hexagonal C1 Cu1 Ti2 (P63/mmc) by r2SCAN meta-GGA -> bulk modulus B 143 GPa
monoclinic S4 Sc6 Se1 (C2/m) by DFT (PBEsol) -> bulk modulus B 94 GPa
cubic Be3 Fe1 O4 (P-43m) by r2SCAN+U -> bulk modulus B 193 GPa
rhombohedral Cu5 Ge5 Li16 Te3 (R3m) by r2SCAN meta-GGA -> bulk modulus B 44 GPa
monoclinic N3 Ti3 Zr1 (Cm) by DFT (PBEsol) -> bulk modulus B 222 GPa
hexagonal Ge1 Ni3 Te2 (P63/mmc) by r2SCAN+rVV10 -> bulk modulus B 58 GPa
orthorhombic K1 Na5 O6 (Amm2) by r2SCAN meta-GGA -> bulk modulus B 50 GPa
monoclinic Cr2 Na1 O8 Rh1 (C2/m) by r2SCAN+U -> bulk modulus B 46 GPa
Ni3Te4 (R-3m) by r2SCAN+rVV10 -> bulk modulus B 60 GPa
NiHfSi2O7 (C2) by r2SCAN+U -> bulk modulus B 162 GPa
rhombohedral Li3 N8 Ti5 (R-3m) by r2SCAN meta-GGA -> bulk modulus B 201 GPa
γ'-molybdenum monocarbide by r2SCAN meta-GGA -> bulk modulus B 348 GPa
tetragonal Cs1 Cu1 O1 (I4/mmm) by r2SCAN+U -> bulk modulus B 28 GPa
tetragonal Al6 Ti1 Zn1 (P4/mmm) by r2SCAN meta-GGA -> bulk modulus B 100 GPa
tetragonal Cd1 Mn1 O2 (I-42d) by r2SCAN+U -> bulk modulus B 113 GPa
MgNb6O16 (P1) by DFT (PBEsol) -> bulk modulus B 171 GPa
fingerite (Cu11V6O26) by r2SCAN+U -> bulk modulus B 79 GPa
monoclinic ScV2MoC3H (C2/m) by r2SCAN meta-GGA -> bulk modulus B 185 GPa
monoclinic Ag1 Np1 O4 (P21/c) by r2SCAN meta-GGA -> bulk modulus B 70 GPa
BeGaBO4 (I-4) by r2SCAN meta-GGA -> bulk modulus B 173 GPa
hexagonal Ba3 Cd1 Te5 (P63/m) by r2SCAN+rVV10 -> bulk modulus B 29 GPa
hexagonal As1 Bi4 Cs1 Hf3 (P6/mmm) by r2SCAN meta-GGA -> bulk modulus B 28 GPa
trigonal Ca1 Cs1 O8 Re1 W1 (P3m1) by r2SCAN meta-GGA -> bulk modulus B 21 GPa
trigonal Cr1 O6 Sb1 Zr1 (P-31c) by r2SCAN+U -> bulk modulus B 213 GPa
orthorhombic Bi1 K1 Sr1 (Pnma) by r2SCAN meta-GGA -> bulk modulus B 19 GPa
cubic K1 Sb1 Te2 (Fd-3m) by r2SCAN meta-GGA -> bulk modulus B 31 GPa
monoclinic Hf5 O18 Ra6 Ti1 (C2/m) by r2SCAN meta-GGA -> bulk modulus B 168 GPa
hexagonal Al3 B8 Li1 (P6/mmm) by r2SCAN meta-GGA -> bulk modulus B 187 GPa
orthorhombic Au2 Zn3 (Fdd2) by r2SCAN+rVV10 -> bulk modulus B 133 GPa
MoB2S4 (P63/mmc) by r2SCAN+rVV10 -> bulk modulus B 59 GPa
BaLa2MnSeS4 (I4/mcm) by r2SCAN meta-GGA -> bulk modulus B 57 GPa
monoclinic Li5 S5 U1 (C2/m) by r2SCAN meta-GGA -> bulk modulus B 41 GPa